First-principles data

optB88-vdW predicts that ZnSn2 (space group Fm-3m) has an elastic tensor component C11 of 65.70 GPa, an elastic tensor component C12 of 37.27 GPa and an elastic tensor component C44 of -5.88 GPa. DFT-HSE06 predicts that CrGeN2 (space group P63/mmc, #194) has an electronic density of states near the Fermi level (within about 0.2 eV) of 0.190 states/eV per atom. MS-PBEl predicts that AgMgBi (space group C2/m, #12) has a theoretical Eg of 0.00 eV. DFT-HSE06 predicts that MgCeSn (space group I4/mmm, #139) (remark: doubtful) has a volume of 28.1 Å^3/atom. DFT-HSE06 predicts that PbYAgS2Se (space group Cmcm, #63) (at the lattice parameters of BaYAgS2Se) has a theoretical Eg of 1.94 eV. DFT (LDA) gives KScTe2 (space group P63/mmc, #194) a formation energy from the elements of -1.28 eV atom⁻¹. DFT-PBEsol gives Ga3AlPAs3 (space group Pmm2, #25) (under biaxial strain of +1.5% in the (001) plane) a lowest zone-center optical phonon frequency (negative if imaginary) of 67.94 cm^-1. WC predicts that BaCaO4 (space group Cmmm, #65) has a theoretical Eg of 2.46 eV. TM gives SrSe4 (space group Cmmm, #65) an electronic density of states near the Fermi level (within about 0.2 eV) of 0.521 states/eV per atom. r²SCAN+SOC predicts that Mo4SSe5Te2 (space group Pm, #6) has a hole effective mass mh* harmonically averaged over directions of 1.179 m_0. DFT-r2SCAN gives KSnH (space group Ama2, #40) (under biaxial strain of -2% in the (001) plane) (remark: without LO-TO splitting) an ω_max(Γ) of 1544 cm^-1. DFT-r2SCAN gives Ni3SnN (space group Pm-3m, #221) (under biaxial strain of -1.5% in the (111) plane) a volume of 11.5 Å^3/atom.